DFT results

- Zr2MoWGe4Si4 (space group C222): DFT (LDA) electronic DOS in a window of about ±0.4 eV centered on the Fermi energy 0.263 states/eV per atom
- ordered LaZnAs<sub>0.25</sub>P<sub>0.75</sub> (space group Imm2, No. 44): DFT (LDA) electronic DOS in a window of about ±0.4 eV centered on the Fermi energy 0.413 states/eV per atom
- In<sub>4</sub>IrCoSr<sub>2</sub> (space group Amm2, No. 38): DFT-r2SCAN electronic DOS in a window of about ±0.4 eV centered on the Fermi energy 0.688 states/eV per atom, highest Gamma-point phonon wavenumber of the calculated cell 174.8 cm^-1, enthalpy of mixing ΔH<sub>mix</sub> from the Cmcm end members SrIrIn<sub>2</sub> and SrCoIn<sub>2</sub> 5.081 meV/atom
- Sn<sub>2</sub>Ru (space group I4/mcm, No. 140): HISS electronic DOS in a window of about ±0.4 eV centered on the Fermi energy 0.417 states/eV per atom
- GeSn<sub>2</sub> (space group P3m1, No. 156), +4.5% strain along [0001], no Poisson relaxation: revTPSS electronic DOS in a window of about ±0.4 eV centered on the Fermi energy 0.167 states/eV per atom
- TiAlN2 (space group P4/mmm): SCAN electronic DOS in a window of about ±0.4 eV centered on the Fermi energy 0.265 states/eV per atom
- Y<sub>10</sub>PN (space group P2/m, No. 10): SG4 electronic DOS in a window of about ±0.4 eV centered on the Fermi energy 1.203 states/eV per atom
- orthorhombic V2CrMoPt8 (space group Fmmm): DFT (LDA) (remark: not the ground state) electronic DOS in a window of about ±0.4 eV centered on the Fermi energy 0.790 states/eV per atom, spin polarisation near the Fermi level 9.93 %, largest local spin magnetic moment μ<sub>spin</sub> 1.330 μB
- V<sub>3</sub>NbLu<sub>4</sub>Si<sub>4</sub> (space group I-42m, No. 121): DFT-r2SCAN (remark: doubtful: two programs disagree under PBEsol) electronic DOS in a window of about ±0.4 eV centered on the Fermi energy 0.557 states/eV per atom
- PbRh<sub>4</sub>Sr<sub>4</sub>Si<sub>3</sub> (space group I4mm, No. 107): OFR2 electronic DOS in a window of about ±0.4 eV centered on the Fermi energy 0.540 states/eV per atom
- ordered Ta<sub>5</sub>Mo<sub>0.5</sub>W<sub>0.5</sub> (space group C2/m, No. 12), (001) in-plane biaxial strain of -1.5%: DFT-HSE06 electronic DOS in a window of about ±0.4 eV centered on the Fermi energy 0.891 states/eV per atom, energy relative to the unstrained structure 6.858 meV/atom, average in-plane stress (σ<sub>xx</sub> + σ<sub>yy</sub>)/2 (tensile > 0) -4.312 GPa
- TaF4 (space group I4/mmm): HSE06+D3(BJ) electronic DOS in a window of about ±0.4 eV centered on the Fermi energy 0.210 states/eV per atom, highest Gamma-point phonon wavenumber of the calculated cell 671.0 cm^-1
- Ta5VC6 (space group P-3m1): rVV10 electronic DOS in a window of about ±0.4 eV centered on the Fermi energy 0.364 states/eV per atom
- Ga<sub>2</sub>AlZr<sub>6</sub>C<sub>3</sub> (space group C2/m, No. 12): BEEF-vdW electronic DOS in a window of about ±0.4 eV centered on the Fermi energy 0.401 states/eV per atom, enthalpy of mixing ΔH<sub>mix</sub> from the R-3m end members Zr<sub>2</sub>GaC and Zr<sub>2</sub>AlC 3.729 meV/atom
- Ru<sub>3</sub>TiO<sub>8</sub> (space group Immm, No. 71): r2SCAN-L electronic DOS in a window of about ±0.4 eV centered on the Fermi energy 0.625 states/eV per atom
- Pt4Te4SSe3 (space group Cm): rVV10 electronic DOS in a window of about ±0.4 eV centered on the Fermi energy 0.357 states/eV per atom, isotropic shear modulus μ (Hill approximation) 27.99 GPa, E<sub>VRH</sub> 71.38 GPa, ν<sub>VRH</sub> 0.275, polycrystalline longitudinal sound velocity 3.166 km s⁻¹, transverse acoustic velocity v<sub>T</sub> in polycrystalline form 1.764 km s⁻¹